| Formula | Space group | System | Functional | Remark | Result |
|---|---|---|---|---|---|
| amorphous Al2O3 surface with OH at an areal density of 7.2 nm⁻² | - | C atom (in a molecule with no bond to the surface; bonded to H, 2 C and Mo; one of 12 alike) of intact adsorbed Mo(C6H6)2, at a coverage of 0.90/nm² | r2SCAN ΔSCF on r2SCAN+rVV10 geometries | not checked against measurements; one small patch, and a learned potential made the glass; the surface is metastable, as it has a lower form | core-level C 1s binding-energy shift (relative to C bonded to H, 2 C and Mo in gaseous Mo(C6H6)2) -0.70 eV; initial-state part of the C 1s shift (relative to C bonded to H, 2 C and Mo in gaseous Mo(C6H6)2) 0.12 eV; final-state (screening) part of the C 1s shift (relative to C bonded to H, 2 C and Mo in gaseous Mo(C6H6)2) -0.82 eV |
| α-cristobalite SiO2(101) with 4.9 Q³ silanols/nm² | - | C atom (in C3H9ClSbSeSi; bonded to 3 H and Si; one of 3 alike) of the adsorbed product of the step O-SbCl2* + Se(SiMe3)2 → O-SbCl(Se(SiMe3))* + SiMe3Cl (earlier: SbCl3 binds at O-H and loses Cl as HCl), at a coverage of 0.61/nm² | HSE06 ΔSCF on r2SCAN+rVV10 geometries | not checked against measurements; the product may have lower forms; less sure, as electrons probably drifted into a level that the hole pulls down | core-level C 1s binding-energy shift (relative to C bonded to 3 H and Si in gaseous Se(SiMe3)2) -0.29 eV |
| 4H-SiC | P63mc | interstitial Pt, 4H polytype, charge -2, atom: C with 3 Si at 1.80 to 1.86 Å and 1 Pt at 2.04 Å, 2.0 Å from the defect | PBEsol ΔSCF on r2SCAN geometries | such values missed their lab check; less sure, as charge may have moved towards the hole | C 1s XPS chemical shift vs. the equivalent site in the defect-free crystal -1.41 eV; C 1s XPS chemical shift vs. the mean of all carbon sites in the defect-free crystal -1.44 eV |
| Ru(0001), with a quarter layer of O in hcp hollows (2×2) | - | C atom (bonded to 3 H and N; one of 8 alike) of intact adsorbed Hf(NMe2)4, coverage 0.99 per nm² | PBEsol ΔSCF on r2SCAN+rVV10 geometries | not checked against measurements | core-level C 1s binding-energy shift (relative to C bonded to 3 H and N in gaseous Hf(NMe2)4, a mean over 8 such atoms, after adding the adsorbate-free surface's work function) -0.67 eV |
| (001) facet of monoclinic-phase HfO2, fluorinated to 7.6 bridging F per nm² | - | C atom (bonded to 3 H and C; C-C 1.53 Å) of intact adsorbed ZnEt2, at a coverage of 0.95/nm² | r2SCAN ΔSCF on r2SCAN+rVV10 geometries | not checked against measurements; one of several forms of this termination; the surface is metastable, as it has a lower form | C 1s binding energy shift vs. C bonded to 3 H and C in gas-phase DEZ -0.28 eV; initial-state part of the C 1s shift (relative to C bonded to 3 H and C in gaseous ZnEt2) 0.99 eV; final-state (screening) part of the C 1s shift relative to C bonded to 3 H and C in gaseous ZnEt2 -1.27 eV |
| bare Mo(110) | - | C atom (bonded to 3 H and N; one of 9 alike) of intact adsorbed Ta(NMe2)5, coverage 0.89 per nm² | r2SCAN ΔSCF on r2SCAN+rVV10 geometries | not checked against measurements; partly dissociated, with a bond stretched by over 18%; at best metastable, as a reacted form is lower | C 1s binding energy plus the adsorbate-free surface's work function, minus the 1s binding energy of C bonded to 3 H and N in gas-phase Ta(NMe2)5 -0.54 eV |
| H–Si(100)(2×1) with one Si–H bond per dimer atom | - | C atom (in C13H17HfO; bonded to H, 2 C and Hf; one of 8 alike) of the adsorbed product of the step Si-H* + Hf(MeCp)2Me(OMe) → Si-Hf(MeCp)2(OMe)* + CH4, at a coverage of 0.85/nm² | r2SCAN ΔSCF on r2SCAN+rVV10 geometries | not checked against measurements; the product may have lower forms | core-level C 1s binding-energy shift (relative to C bonded to H, 2 C and Hf in gaseous Hf(MeCp)2Me(OMe), a mean over 4 such atoms) -0.26 eV; initial-state part of the C 1s shift (relative to C bonded to H, 2 C and Hf in gaseous Hf(MeCp)2Me(OMe), a mean over 4 such atoms) 1.06 eV; final-state (screening) part of the C 1s shift (relative to C bonded to H, 2 C and Hf in gaseous Hf(MeCp)2Me(OMe), a mean over 4 such atoms) -1.32 eV |
| bare W(110) | - | C atom (in C8H21N2Si; bonded to 3 H and C; one of 3 alike) of reacted SiH2(NEt2)2 (split into C8H21N2Si (on W) and H (on W)), coverage 0.67 per nm² | r2SCAN ΔSCF on r2SCAN+rVV10 geometries | not checked against measurements; other products may be lower; the hole is probably overscreened in this small cell; a charge-transfer final state, so the main line may lie higher | core-level C 1s binding-energy shift (relative to C bonded to 3 H and C in gaseous SiH2(NEt2)2, after adding the adsorbate-free surface's work function) 0.31 eV; final-state (screening) part of the C 1s shift (relative to C bonded to 3 H and C in gaseous SiH2(NEt2)2, after adding the adsorbate-free surface's work function) -1.08 eV |